Computed values

At the DFT (PBE) level, Mn3 Ni1 Pd1 Pt1 (Pmm2, #25) (remark: not the ground state) shows a D(E) averaged from about 0.2 eV below to about 0.2 eV above EF of 0.479 states/eV per atom, a spin polarization P close to the Fermi level of -37.67 % and a largest local spin magnetic moment μ_spin of 3.889 μB.
According to HSE06 hybrid DFT, C4 S1 Se1 Te2 Tl8 (R3m, #160) (biaxial ε∥ = +1%, (11-20) plane) has a calculated electronic band gap of 0.19 eV.
At the HSE06 hybrid DFT level, Mg3ZnS2Se2 (P3m1) (on the lattice of Cd3ZnS2Se2) shows a calculated lowest direct band-gap energy E_dir of 2.934 eV.
At the DFT (PBEsol) level, Sn3SSe2 (Immm) shows a bulk modulus B0 of 58 GPa.
At the DFT (PBE) level, Hf3 N7 Ti4 (R-3m, #166) (P = 8 GPa) shows a relative volume change of -2.789 %.
At the PBEsol+U level, Mn2 O8 Sr3 (R-3m, #166) shows a magnetic moment of 0.31 Bohr magnetons per atom.
At the PBE+D3 level, Pb1 Te2 Zn1 (P-4m2, #115) (remark: doubtful: the gap is so narrow that the bands may be inverted) shows an orientationally averaged effective hole mass (harmonic average) of 0.431 mₑ.
At the EAM (force field) level, TiAl2 (Cmmm) (-1.5% biaxial strain in the (001) plane) shows a ΔE vs. the undeformed cell of 1.891 meV/atom and a mean in-plane normal stress in the tension-positive convention of -1.228 GPa.